Simulation summary

MgCdGa4O8 (No. 160) | GGA-PBEsol (remark: doubtful: the cell and its end members may not have kept one structure) | mixing enthalpy with respect to R3m MgGa2O4 and R3m CdGa2O4: -0.994 meV/atom